Calculated properties

Within vdW-DF-cx, Ru<sub>3</sub>Co<sub>2</sub>Rh<sub>3</sub> (Pmm2) is found to have a magnetization M of 0.2 Bohr magnetons per atom.
Within DFT (r2SCAN), Li<sub>2</sub>CdGeSe<sub>2</sub>Te<sub>2</sub> (Ama2) is found to have an average volume per atom of 28 Å^3/atom.
Within M06-2X, Cu<sub>3</sub>NO<sub>3</sub>Se (R3c) is found to have a calculated energy gap of 5.0 eV.
Ti4TaCrB4 (P3m1) (on the lattice of Ti4TaCrC4) was studied in hybrid DFT (HSE06), where its electronic density of states near the Fermi level (within about 0.2 eV) equals 0.330 states/eV per atom, its spin polarization P close to the Fermi level equals 24.64 % and its largest local magnetic moment (spin contribution) equals 2.635 Bohr magnetons.
Sr2CaMgCu4P4 (C2/m) was studied in DFT (PBEsol), where its electronic density of states near the Fermi level (within about 0.4 eV) equals 0.141 states/eV per atom.
C<sub>2</sub>H<sub>18</sub>ZnN<sub>2</sub>O<sub>12</sub>S<sub>2</sub> (P-1) (at p = 1 GPa) was studied in HSE06+D3(BJ), where its calculated smallest valence-to-conduction band gap at the same k-point equals 7.476 eV.
MnFe2Si3 (Cmmm) was studied in hybrid DFT (HSE06), where its calculated energy gap equals 0.0 eV.
Pd<sub>2</sub>AuTl (P4<sub>2</sub>/mmc) was studied in DFT (PBEsol), where its average volume per atom equals 17 Å^3/atom.
Within DFT (PBEsol), ZrTaCSn (P3m1) (P3m1 order with 17% unlike pairs) is found to have an enthalpy of formation of -0.7 eV per atom.
Within MACE-MPA-0 (machine-learned potential), ordered NbAl<sub>0.5</sub>Ga<sub>0.5</sub> (P2/c) is found to have an average volume per atom of 17 Å^3/atom.
ordered HfSTe<sub>0.5</sub>Se<sub>0.5</sub> (Pmc2<sub>1</sub>) was studied in MACE-MPA-0 (machine-learned potential) (remark: doubtful: it includes the strain energy of another functional's geometry), where its enthalpy of formation equals -1.3 eV per atom.
Within hybrid DFT (HSE06), Li<sub>4</sub>Zn<sub>3</sub> (I4/mmm) (remark: doubtful: it includes the strain energy of another functional's geometry) is found to have an enthalpy of formation of -0.1 eV per atom.
Within PET-OMat-S (machine-learned potential), CrPt<sub>12</sub>Zn<sub>3</sub> (P4/mmm) ((001) plane strained biaxially by -1.5%) is found to have an average volume per atom of 15 Å^3/atom.
Within SevenNet-0 (machine-learned potential), Rh3AgCu4 (Cm) is found to have a modulus of rigidity (Hill average) of 38.73 GPa, a Hill Young's modulus E<sub>H</sub> of 107.4 GPa, a Poisson's ratio (Hill) of 0.386, a polycrystalline longitudinal elastic wave velocity v<sub>l</sub> of 4.526 km/s, a transverse elastic wave velocity in the polycrystal of 1.949 km/s and a Debye temperature from elastic constants of 274.3 K.
Within DFT (r2SCAN), PbO2 (I41/amd) (+1% biaxial strain in the (100) plane) is found to have a cell length c of 10.86 Å, a density of 8.172 g/cm³, a nearest-neighbor distance averaged over all atoms of 2.169 Å, a minimum first-shell distance around O of 2.168 Å, a largest O–ligand distance in the first coordination shell of 2.196 Å and a strain perpendicular to the (100) plane of -0.789 %. Experimentally, unstrained PbO2 (P42/mnm) has a density of 9.3 g/cm³.
NiFe (R-3m) was studied in MS-B86bl (remark: doubtful: it includes the strain energy of another functional's geometry), where its enthalpy of formation equals 0.0 eV per atom.
Within vdW-DF-C09, AgAlGeS<sub>4</sub> (I-4) (+2% strain along [001], no Poisson relaxation) is found to have a reciprocal of the direction-averaged inverse hole effective mass of 1.268 m0.
Within DFT (r2SCAN), Pb<sub>2</sub>GaNbO<sub>6</sub> (Fm-3m) (remark: doubtful) is found to have an electron effective mass of 0.62 m0.
Within GFN1-xTB (tight binding), Pd<sub>7</sub>Cd (Fm-3m) is found to have a lowest optical phonon frequency at Γ (imaginary shown as negative) of 67.93 cm^-1.
RuTi2O6 (P312) (+1.5% biaxial strain in the (0001) plane) was studied in DFT (PBEsol), where its electronic density of states near the Fermi level (within about 0.2 eV) equals 0.403 states/eV per atom, its spin polarization P close to the Fermi level equals -57.62 %, its largest local magnetic moment (spin contribution) equals 1.211 Bohr magnetons, its strain energy per atom equals 4.509 meV atom⁻¹ and its average in-plane stress (tensile positive) equals 4.964 GPa.
Within DFT (PBEsol), Nb2Ga (I4/mmm) is found to have an average volume per atom of 17 Å^3/atom.
Within DFT (r2SCAN), CaRhCoP<sub>2</sub> (I-4m2) (at p = 16 GPa) is found to have a ΔV/V of -9.759 %.
Within RPA@r²SCAN, CoTiN<sub>2</sub> (P3m1) is found to have an enthalpy of formation of -0.6 eV per atom.
Fe<sub>2</sub>AuCo<sub>2</sub>NiGa<sub>2</sub> (P-4m2) was studied in SevenNet-l3i5 (machine-learned potential) (remark: without LO-TO splitting), where its highest Γ-point phonon frequency equals 262 cm^-1.
Within PET-MAD-S 1.6 (machine-learned potential), ordered BaMg<sub>0.75</sub>Zn<sub>0.25</sub> (P4/mmm) ((001) plane strained biaxially by -1.2%) is found to have a strain energy per atom of 0.981 meV atom⁻¹ and an average in-plane stress (tensile positive) of -0.329 GPa.
Within DFT (r2SCAN), BaPdS<sub>2</sub> (Cmcm) ((001) plane strained biaxially by -3%) is found to have a calculated smallest valence-to-conduction band gap at the same k-point of 0.667 eV.
Within DFT (PBEsol), ordered In<sub>0.6</sub>Ga<sub>0.4</sub>As<sub>0.2</sub>Sb<sub>0.8</sub> (R3m) ((0001) plane strained biaxially by +0.5%) is found to have an electronic density of states near the Fermi level (within about 0.2 eV) of 0.045 states/eV per atom, a strain energy per atom of 0.427 meV atom⁻¹ and an average in-plane stress (tensile positive) of 0.479 GPa.
Within hybrid DFT (HSE06), VRu<sub>3</sub> (P6<sub>3</sub>/mmc) (+1.8% [0001]/[11-20] shear strain) is found to have a calculated energy gap of 0.0 eV.
Within TM, CsSrBiBr<sub>6</sub> (P-31c) is found to have a calculated energy gap of 3.9 eV.
Within DFT (r2SCAN), rhombohedral LaRbS2 (R-3m, No. 166) is found to have a Debye temperature from elastic constants of 259.2 K.
ordered MgCu<sub>2</sub>Si<sub>0.5</sub>Ge<sub>0.5</sub>S<sub>3</sub>Se (Cm) (at p = 10 GPa) was studied in SevenNet-0 (machine-learned potential), where its average volume per atom equals 18 Å^3/atom.
Within DFT (PBEsol), PbCd<sub>3</sub>S<sub>4</sub> (Pm) is found to have an average volume per atom of 27 Å^3/atom.